ordered Mg0.75Cd0.25O in Pmmm, #47, uniaxially strained by +1.5% along [100] | r2SCAN | strain energy: 1.843 meV per atom | σ (uniaxial, tension positive): 3.740 GPa
Ga2NP in R3m, #160, +1.5% (0001) biaxial strain | SevenNet-0 (machine-learned potential) | strain energy: 2.933 meV per atom | average in-plane stress (σxx + σyy)/2 (tensile > 0): 1.902 GPa
CdHg2Zn2Se5 in R3m, +1.2% biaxial strain in the (0001) plane | Stillinger-Weber (force field) | strain energy: 2.541 meV per atom | average in-plane stress (σxx + σyy)/2 (tensile > 0): 1.320 GPa
GeSb2S2Te2 in R3m, #160, strained +3.6% in shear between [11-20] and [0001] | LDA | strain energy: 3.865 meV per atom | shear stress: 1.317 GPa
Na2AgCl3 in Immm, -1% biaxial strain in the (001) plane | r2SCAN | strain energy: 0.733 meV per atom | average in-plane stress (σxx + σyy)/2 (tensile > 0): -0.544 GPa
CuLi4NBrCl in Imm2, #44, -0.5% (010) biaxial strain | r2SCAN | strain energy: 0.298 meV per atom | average in-plane stress (σxx + σyy)/2 (tensile > 0): -0.592 GPa
V2HfBaO8 in P-3m1, #164, +2% equibiaxial strain in (10-10), other strain components zero | r2SCAN | strain energy: 6.114 meV per atom | average in-plane stress (σxx + σyy)/2 (tensile > 0): 2.819 GPa
ZnBeSTe in R3m, #160, uniaxially strained by -0.8% along [0001] | mBEEF | strain energy: 0.437 meV per atom | σ (uniaxial, tension positive): -0.951 GPa
zincblende ZnS in F-43m, #216, uniaxially strained by +1% along [001] | vdW-DF3-opt1 | strain energy: 0.227 meV per atom | σ (uniaxial, tension positive): 0.574 GPa
Janus SnSSe in P3m1, +2% uniaxial strain along [11-20] | LDA | strain energy: 2.725 meV per atom | σ (uniaxial, tension positive): 1.924 GPa
ordered Sn0.5Ge0.25Si0.25 in Pmm2, #25, uniaxially strained by -0.75% along [010] | GFN1-xTB (tight binding) | strain energy: 0.272 meV per atom | σ (uniaxial, tension positive): -0.467 GPa
SnCu2Cl6 in R3, #146, +1.5% (0001) biaxial strain | r2SCAN+D3(BJ) | strain energy: 2.041 meV per atom | average in-plane stress (σxx + σyy)/2 (tensile > 0): 0.924 GPa
rocksalt InSe in Fm-3m, #225, +0.75% (001) biaxial strain | vdW-DF3-opt2 (remark: doubtful: the k-mesh, or the interpolation on it, may be too coarse) | strain energy: 0.938 meV per atom | average in-plane stress (σxx + σyy)/2 (tensile > 0): 0.671 GPa
BaSbO3 in R-3, -2.25% biaxial strain in the (11-20) plane, other dimensions held | PBEsol | strain energy: 14.43 meV per atom | average in-plane stress (σxx + σyy)/2 (tensile > 0): -7.271 GPa
GaIn4P2Sb3 in R3m, #160, -2% (0001) biaxial strain | TM | strain energy: 8.014 meV per atom | average in-plane stress (σxx + σyy)/2 (tensile > 0): -2.168 GPa
moganite (SiO2), -1.5% (100) biaxial strain | PET-OMat-S (machine-learned potential) | strain energy: 0.877 meV per atom | average in-plane stress (σxx + σyy)/2 (tensile > 0): -0.765 GPa